{"formula": "hcp Co", "case": "AFM ↑↑↓↓", "xc": "PBEsol", "magnetic moment [μB/atom]": 0.00, "experiment": "Co (P63/mmc): saturation moment per atom = 1.72 μB (from saturation magnetisation)"}
{"formula": "SnAu2SbBi2", "sg": "Cm", "xc": "optPBE-vdW", "remark": "doubtful: it includes the strain energy of another functional's geometry", "ΔHf [eV per atom]": 0.01}
{"formula": "Nb", "sg": "Im-3m", "case": "+5.4% shear strain between [110] and [001]", "xc": "PET-OMat-S (machine-learned potential)", "strain energy [meV/atom]": -0.508, "shear stress component [GPa]": 0.102}
{"formula": "In2PtGeO6", "sg": "R3", "case": "ε_[0001] = +2.4%, uniaxial", "xc": "MACE-MPA-0 (machine-learned potential)", "uniaxial stress (tension positive) [GPa]": 2.890}